Calculated properties

cubic rhenium(VI) oxide (space group Pm$\bar{3}$m), phosphorus on the oxygen site, 1/24 substitution by DFT (r2SCAN) => density of states within about 0.4 eV of the Fermi level 0.271 states/eV per atom
ZrSnS$_4$ (space group C2/m), 2D sheet, 1 monolayer by r2SCAN+D3(BJ) => hole mass (harmonic mean over directions) 0.380 m_e
Fr$_4$HgAsP (space group P2$_1$/m) by hybrid DFT (HSE06) => volume 49.3 Å³ per atom
Sc$_2$GaSn$_3$(001) surface (space group I4$_1$/amd), t$_{film}$ = 7.5 Å by TM (remark: doubtful: it includes the strain energy of another functional's geometry) => surface energy 1.23 J/m²
TiRu$_3$O$_8$ (space group P2/m), neutral titanium vacancy, pure-element reservoirs, 48-atom supercell by DFT (r2SCAN) => formation energy 10.53 eV
La$_5$Au (space group P4/mmm), calcium on the lanthanum site (next to 12 La), 1/20 substitution by DFT (r2SCAN) => substitution energy 0.16 eV
Ti4CuAl5 (space group P3m1), Zn substituting for Al (site 4 of 5), 1 in 20 by PET-OMAD-S (machine-learned potential) => substitution energy 0.34 eV
La$_5$InAl$_4$ (space group P4/mmm), zinc on the aluminum site (site 2 of 2), 1/16 substitution by DFT-PBEsol => substitution energy 0.08 eV
Co$_5$GeSi$_4$ (space group P4/m) by DFT (r2SCAN) => volume 10.8 Å³ per atom
BaRhB(101) surface (space group P4/nmm), t$_{film}$ = 10.8 Å by DFT-PBEsol (remark: doubtful) => density of states within about 0.2 eV of the Fermi level 0.769 states/eV per atom
Sc$_4$Pd$_2$Al (space group R$\bar{3}$m) by MS-B86bl => volume 20.4 Å³ per atom
CoCu2 (space group Fm-3m) by DFT-PBEsol => lattice constant a 5.434 Å, density 7.702 g/cm³, mean distance to the nearest neighbour 2.353 Å, shortest distance between two atoms 2.353 Å
PbMn2I6 (space group C2/m) by r2SCAN+D3(BJ) => volume 37.1 Å³ per atom
Pt$_7$Ge (space group Fm$\bar{3}$m), neutral germanium on the platinum site (next to 12 Pt), cell size N$_{atoms}$ = 32 by WC => density of states within about 0.4 eV of the Fermi level 0.878 states/eV per atom
Ag$_2$Hg$_6$BiSbO$_{12}$ (space group R$\bar{3}$) by DFT-PBEsol (remark: doubtful: the gap is so narrow that the bands may be inverted) => hole mass (harmonic mean over directions) 1.512 m_e
BeCdO$_2$(110) surface (space group I$\bar{4}$2d), t$_{film}$ = 8.2 Å by DFT-PBEsol => surface energy 1.03 J/m²
BaScP2O8 (space group P-3m1), Si substituting for P, 1 in 6 by DFT-PBEsol => density of states within about 0.4 eV of the Fermi level 0.694 states/eV per atom
Y$_3$MnAl$_3$Si$_2$ (space group P$\bar{6}$2m) by TM (remark: not the ground state; doubtful: it includes the strain energy of another functional's geometry) => formation energy -0.67 eV per atom
SnBr2 (space group P-3m1) by r2SCAN+rVV10 => lattice constant a 4.303 Å, lattice constant c 6.326 Å, density 4.559 g/cm³, mean distance to the nearest neighbour 2.996 Å, mean spacing of the layers 6.325 Å [experimental value: SnBr2 (Pnma): density = 4.92 g/cm³]
Ti2TaCo3 (space group P4/mmm) by DFT-PBEsol => elastic constant C33 332.9 GPa, elastic constant C44 70.93 GPa, Poisson's ratio (Hill average) 0.366, longitudinal speed of sound in a polycrystal 5.559 km/s, transverse speed of sound in a polycrystal 2.556 km/s, elastic Debye temperature 365.5 K
Nb$_3$WMo$_2$ (space group Imma) by PET-OMAD-S (machine-learned potential) (remark: without LO-TO splitting) => highest zone-center phonon frequency 246 cm⁻¹
Ti4AlN3 (space group P63/mmc), S substituting for N (site 2 of 2), 16.7% S by DFT (r2SCAN) (remark: doubtful: the moment doesn't fit the electron count, so bands are partly filled on this k-mesh) => net spin moment of the cell 0.521 μB, largest spin moment on one atom 0.226 μB
Pt$_9$CuSn$_2$ (space group P4/mmm), iridium on the platinum site (site 4 of 4), 1/18 substitution by hybrid DFT (HSE06) => substitution energy 0.70 eV
Hf$_2$ZrS$_4$Se$_2$ (space group Cm), 2D sheet, 2L by MGGAC (remark: doubtful) => ionization potential 6.59 eV
Fe4Ni5 (space group I4/mmm), (100) surface, 7.5 Å film by HISS => net magnetic moment 1.88 μB per atom
MoB (space group Pnma) by r2SCAN+SOC => density of states within about 0.4 eV of the Fermi level 0.504 states/eV per atom
In$_3$GaTe$_4$ (space group R$\bar{3}$m) by DFT-PBEsol => density of states within about 0.2 eV of the Fermi level 0.399 states/eV per atom, shear modulus (Hill average) 18.37 GPa, Young's modulus (Hill average) 48.96 GPa, elastic constant C11 73.20 GPa, elastic constant C12 33.68 GPa, elastic constant C13 39.59 GPa
NbW$_2$Mo$_5$ (space group I4/mmm), neutral niobium on the tungsten site, pure-element reservoirs, 32-atom supercell by SCAN+rVV10 (remark: doubtful: it includes the strain energy of another functional's geometry) => formation energy -0.36 eV
palmierite-type Ba3Nb2O8 (space group R-3m), Zr substituting for Ba (4-fold site), 1 in 6 by r2SCAN+D3(BJ) => substitution energy 4.47 eV
TeSe2 (space group R-3m), sheet, 3 layers by HSE06+D3 => mean distance to the nearest neighbour 2.789 Å, height between the outermost atoms 16.09 Å, mean spacing of the layers 6.407 Å
V$_5$Ru$_2$(100) surface (space group C2/m), t$_{film}$ = 9.3 Å by DFT-PBEsol => work function 4.04 eV
HfRh$_6$Sb (space group P4/mmm), silver on the rhodium site (site 2 of 2), 1/24 substitution by hybrid DFT (HSE06) (remark: doubtful: it includes the strain energy of another functional's geometry) => substitution energy 1.39 eV